Simulation summary

r²SCAN gives AlMoO₄ in Cmmm, orthorhombic a crystallographic density D_x of 5.23 g/cm³, a decomposition energy (negative if stable) of 41 meV atom⁻¹ and an atomisation energy per atom of 6.00 eV atom⁻¹.